crystal  case  functional  remark  N_contacts/A for Al(film)–Ti(electrode) [per nm²]  smallest interatomic separation between film-side Al and electrode-side Ti [angstrom]  average Al–Ti contact length (Al in the film, Ti in the electrode) [angstrom]  N_contacts/A for Sc(film)–Ti(electrode) [per nm²]  smallest interatomic separation between film-side Sc and electrode-side Ti [angstrom]  average Sc–Ti contact length (Sc in the film, Ti in the electrode) [angstrom]
shorted parallel-plate capacitor made of (0001)-oriented WZ Al₀.₆₇Sc₀.₃₃N and (111)-oriented, titanium-terminated TiN electrodes  8 cation planes thick, ordered alloy with zigzag chains of the rarer cation, rock-salt TiN strained to fit the film, abrupt single-domain model, with 1 N removed and 1 O added for each outermost cation at its top interface, polarized toward the top interface, at the interface that the polarization points toward  r2SCAN+rVV10  not checked against measurements; the electrode is strained by up to 5.6%  21.7  2.67  2.89  14.5  2.79  3.35